| Compound | System | Functional | Remark | Formation energy taking HCl(g), SiH$_{4}$(g) and H$_{2}$(g) as reference states [eV] | Adsorption energy penalty vs. the clean surface (positive = weaker binding) [eV] |
|---|---|---|---|---|---|
| SiCl$_{2}$SiCl$_{3}$ adsorbed on the silicon-terminated (112) face of tetragonal MoSi$_{2}$ already covered with 7.3 nitrogen atoms per square nanometer | 1.24 nm² cell | optB88-vdW//rev-vdW-DF2 | the same calculation in rev-vdW-DF2 missed its lab check on clean surfaces; the surface itself rearranges; the layer has a lower arrangement that the search missed; may include a further rebuilding of the surface | -5.39 | 0.22 |